Computed values

[HSE06] Cs3RbAg2Bi2 (Pm), potassium incorporated on the cesium sublattice (site 1 of 3), doped with 16.7% potassium: a = 7.207 angstrom, unit-cell edge length b = 6.899 angstrom, c lattice constant = 7.234 angstrom, ⟨dNN⟩ (dopant site, 15-fold coordination) = 4.194 angstrom, change in cell volume per atom = -2.285 %
[r²SCAN-L] vanadium metal (Im-3m), substitutional titanium, doped with 6.25% titanium: density of states N(E) averaged over approximately EF ± 0.4 eV = 1.716 states/eV per atom
[r2SCAN] ZnCd3SSe2Te (Amm2): bulk modulus K = 51 GPa
[HSE06] K3Ag2AuAs2 (C2/m): enthalpy of formation = -0.47 eV atom⁻¹
[mBEEF] Mg8Au3Sn2 (Cmmm), (010)-oriented surface, 13.7-Å-thick slab: density of states N(E) averaged over approximately EF ± 0.2 eV = 0.485 states/eV per atom
[r2SCAN] TiIrGe (P-62c), Pb substituting for Ge, 1 in 12: a = 6.919 angstrom, c lattice constant = 6.818 angstrom, ⟨dNN⟩ (dopant site, 4-fold coordination) = 2.724 angstrom, change in cell volume per atom = 1.468 %
[PBEsol] wolframite-type magnesium molybdate: GH = 38.40 GPa, aggregate Young's modulus Y (VRH) = 105.4 GPa, polycrystalline Poisson's ratio ν (Hill average) = 0.372, polycrystalline longitudinal elastic wave velocity vl = 6.336 km/s, transverse elastic wave velocity in the polycrystal = 2.860 km/s
[TPSS] Mg2HfTiO6 (R3) (remark: doubtful): electron effective mass m* = 4.82 m0
[rVV10] Sn2Se3Te (Pm) (remark: doubtful: it relaxed to a cell whose proportions differ from the given one's by over 8%): density of states N(E) averaged over approximately EF ± 0.2 eV = 0.289 states/eV per atom, GH = 11.93 GPa, aggregate Young's modulus Y (VRH) = 31.88 GPa, polycrystalline Poisson's ratio ν (Hill average) = 0.337
[LDA] Y3Si4 (Cmcm), gallium incorporated on the silicon sublattice (next to 3 Si and 6 Y), doped with 6.25% gallium: density of states N(E) averaged over approximately EF ± 0.4 eV = 0.433 states/eV per atom
[HSE06] ScRhPtSn (I-4m2), (100)-oriented surface, 8.4-Å-thick slab (remark: doubtful: it includes the strain energy of another functional's geometry): surface formation energy = 1.54 J/m^2
[HSE06] Sc2ZrGa2 (P4/mbm), (101)-oriented surface, 12.3-Å-thick slab (remark: doubtful: the cells may differ in a second way, such as a distortion that only some of them made, so their differences needn't come from the stated change): density of states N(E) averaged over approximately EF ± 0.2 eV = 0.707 states/eV per atom
[PBEsol] Nb2TiMoC4 (I-4m2), silver incorporated on the molybdenum sublattice, 1 of 4 replaced: ΔE_sub = 5.01 eV
[PBEsol] WRu2Al (Fm-3m), (110)-oriented surface, 4.3-Å-thick slab: density of states N(E) averaged over approximately EF ± 0.2 eV = 0.529 states/eV per atom
[r²SCAN+SOC] Mo3InS3 (P6_3/m), (0001)-oriented surface, 11.1-Å-thick slab (remark: doubtful: the cells may differ in a second way, such as a distortion that only some of them made, so their differences needn't come from the stated change): vacuum work function = 4.64 eV
[PBEsol] Zr4NbAu3 (P4/mmm), scandium incorporated on the niobium sublattice, 1 of 4 replaced: ΔE_sub = 0.34 eV
[TASK] HfTeSe4 (C2/m), sheet, 2 layers (remark: doubtful): electron effective mass m* = 0.20 m0
[HSE03] Ca2Ni2Zn (Immm), (100)-oriented surface, 4.1-Å-thick slab (remark: doubtful: it includes the strain energy of another functional's geometry): surface formation energy = 0.84 J/m^2
[r2SCAN] SrPSe3 (P2_1/c) (remark: doubtful: it includes the strain energy of another functional's geometry): enthalpy of formation = -1.13 eV atom⁻¹
[PBEsol] Au3Ag8, (100)-cut slab, ~9 Å thick ({510} of the parent cubic lattice), outermost Ag replaced by Zn: average nearest-neighbor distance = 2.745 angstrom, z_max − z_min of the atomic positions = 7.536 angstrom, nearest-neighbour distance from a substitution site to the rest of the slab = 2.577 angstrom
[MS-B86bl] In8Sn (I4/mmm) (remark: doubtful: it includes the strain energy of another functional's geometry): enthalpy of formation = 0.00 eV atom⁻¹
[vdW-DF-cx] VRuRh4 (P2/m): volume per atom = 13.5 A^3/atom
[OFR2] Zr3NbGa2C2 (P3m1), neutral vacancy on the gallium sublattice (next to 6 Ga, 3 Nb and 3 Zr), 32-atom supercell, referenced to the pure elements (remark: doubtful: it includes the strain energy of another functional's geometry): defect formation enthalpy ΔHf = 2.84 eV
[r2SCAN] Sc2SSe2 (Immm), arsenic incorporated on the selenium sublattice, doped with 6.25% arsenic: a = 3.710 angstrom, unit-cell edge length b = 5.400 angstrom, c lattice constant = 11.57 angstrom, change in cell volume per atom = -0.059 %